First-principles data

PBEsol run on CuBC4N4 (P-43m), -2.4% biaxial strain in the (111) plane finished: strain energy E_s = 2.787 meV/atom, mean in-plane normal stress in the tension-positive convention = -1.130 GPa
HSE06 run on AlPt₅ (P6̄2m) finished: calculated band gap = 0.00 eV
HSE06 run on GaAlN2 (P4/mmm), +1% biaxial strain in the (100) plane finished: calculated lowest direct bandgap = 3.481 eV
LDA run on chalcopyrite zinc silicon nitride finished: calculated lowest direct bandgap = 3.436 eV
MS-PBEl run on WSi₅C₆ (P3m1) finished: V/N = 10.9 Å³ per atom
PBEsol run on cadmium cyanamide (R3̄m), under biaxial strain of -1% in the (0001) plane finished: lowest ω_opt(Γ) (< 0 if imaginary) = 194.2 cm⁻¹, average ε_∞ = 4.636, zero-frequency electronic refractive index (directional average) = 2.153, birefringence Δn (n_e − n_o) = 0.747
r²SCAN run on AlBi₂O₄F (C2/m) finished: V/N = 14.6 Å³ per atom
PET-OMat-S (machine-learned potential) run on Ni₂IrLa₂ (Immm) finished: lowest ω_opt(Γ) (< 0 if imaginary) = 73.14 cm⁻¹
PBEsol run on InBAl3Sb5 (Imm2) finished: E_form = 0.11 eV/atom
r²SCAN run on RuBe₂H₆ (Fm3̄m) finished: lowest ω_opt(Γ) (< 0 if imaginary) = -752.4 cm⁻¹, average ε_∞ = 6.889, zero-frequency electronic refractive index (directional average) = 2.625, birefringence Δn (n_e − n_o) = 0.000
MS0 run on AlLa₂Si (Amm2) finished: E_form = -0.59 eV/atom
r²SCAN+D3(BJ) run on CdVBr₄ (C2/m) finished: net spin moment = 0.50 μB per atom
HSE06 run on CuBOSe (Cc) finished: calculated band gap = 2.17 eV
TM run on Hf₂SiGe₃N₈ (C2/m) (remark: doubtful: the gap is so narrow that the bands may be inverted) finished: electron effective mass m* = 0.18 m_e
AM05 run on NbTiSi₂ (Immm) (remark: doubtful: it includes the strain energy of another functional's geometry) finished: E_form = -0.57 eV/atom
SevenNet-l3i5 (machine-learned potential) run on trinickel boride (R3̄c) (remark: without LO-TO splitting) finished: top zone-centre optical mode = 725 cm⁻¹